Relaxed structures from a DFT study of these cases:
- the step along [010] on the (100) surface of Co (Fm-3m); unreconstructed, one layer high, from the vicinal (501) surface with terraces 8.7 Å wide
- the (501) surface of Co (Fm-3m); unreconstructed, vicinal to (100)

They can include metastable forms, forms that only their symmetry keeps from distorting, and reference structures, such as a clean host or a free molecule. Many lattices were held, and may come from another functional.

A slab (52 Co atoms, net moment 85.9 μB), relaxed in PBEsol:
52
Lattice="3.4623 0 0 0 8.8272 0 0 0 29.3" pbc="T T F"
Co 2.597 0.9 6.116
Co 0.866 2.542 6.413
Co 2.597 4.258 6.714
Co 0.866 5.942 7.048
Co 2.597 7.658 7.333
Co 0.866 0.5 7.664
Co 2.597 2.224 8.029
Co 0.866 3.924 8.352
Co 2.597 5.612 8.697
Co 0.866 7.305 9.019
Co 2.597 0.162 9.378
Co 0.866 1.864 9.727
Co 2.597 3.582 10.074
Co 0.866 5.275 10.408
Co 2.597 6.964 10.741
Co 0.866 8.656 11.076
Co 2.597 1.531 11.415
Co 0.866 3.232 11.76
Co 2.597 4.933 12.103
Co 0.866 6.627 12.442
Co 2.597 8.322 12.781
Co 0.866 1.191 13.119
Co 2.597 2.886 13.454
Co 0.866 4.583 13.801
Co 2.597 6.281 14.143
Co 0.866 7.977 14.479
Co 2.597 0.85 14.821
Co 0.866 2.546 15.157
Co 2.597 4.244 15.499
Co 0.866 5.941 15.846
Co 2.597 7.636 16.181
Co 0.866 0.505 16.519
Co 2.597 2.2 16.858
Co 0.866 3.894 17.197
Co 2.597 5.595 17.54
Co 0.866 7.296 17.885
Co 2.597 0.171 18.224
Co 0.866 1.863 18.559
Co 2.597 3.552 18.892
Co 0.866 5.245 19.226
Co 2.597 6.963 19.573
Co 0.866 8.665 19.922
Co 2.597 1.522 20.281
Co 0.866 3.215 20.603
Co 2.597 4.903 20.948
Co 0.866 6.603 21.271
Co 2.597 8.327 21.636
Co 0.866 1.169 21.967
Co 2.597 2.885 22.252
Co 0.866 4.57 22.586
Co 2.597 6.285 22.887
Co 0.866 7.928 23.184

A slab (38 Co atoms, net moment 63.4 μB), relaxed in PBEsol:
38
Lattice="3.4623 0 0 0 8.8272 0 0 0 24.6" pbc="T T F"
Co 0.866 3.929 6.15
Co 2.597 5.574 6.448
Co 0.866 7.295 6.747
Co 2.597 0.158 7.081
Co 0.866 1.866 7.371
Co 2.597 3.532 7.696
Co 0.866 5.265 8.058
Co 2.597 6.965 8.386
Co 0.866 8.648 8.731
Co 2.597 1.516 9.057
Co 0.866 3.204 9.413
Co 2.597 4.909 9.757
Co 0.866 6.62 10.107
Co 2.597 8.316 10.443
Co 0.866 1.183 10.774
Co 2.597 2.884 11.104
Co 0.866 4.582 11.448
Co 2.597 6.277 11.793
Co 0.866 7.976 12.128
Co 2.597 0.852 12.472
Co 0.866 2.55 12.807
Co 2.597 4.246 13.152
Co 0.866 5.943 13.496
Co 2.597 7.644 13.826
Co 0.866 0.511 14.157
Co 2.597 2.207 14.493
Co 0.866 3.918 14.843
Co 2.597 5.623 15.187
Co 0.866 7.311 15.543
Co 2.597 0.18 15.869
Co 0.866 1.862 16.214
Co 2.597 3.562 16.542
Co 0.866 5.295 16.904
Co 2.597 6.961 17.229
Co 0.866 8.669 17.519
Co 2.597 1.532 17.853
Co 0.866 3.253 18.152
Co 2.597 4.898 18.45
